First-principles data

| Compound | Space group | Case | Functional | Remark | Result |
|---|---|---|---|---|---|
| Ru2IrO6 | P-3m1 | (10-11) surface, 11.2 Å film | DFT-HSE06 | doubtful | calculated smallest direct gap 0.603 eV |
| ZrGe | Pnma | Si substituting for Ge, 1 in 16 | DFT-HSE06 | doubtful: it includes the strain energy of another functional's geometry | substitution energy -0.2 eV |
| BaAu2VSe4 | I222 | (010) surface, 7.8 Å film | DFT-r2SCAN | - | net moment 0.1 μB per atom |
| O7Sc2Zr2 | C2/m | - | HSE12 | doubtful | hole mass (harmonic mean over directions) 2.559 m_e |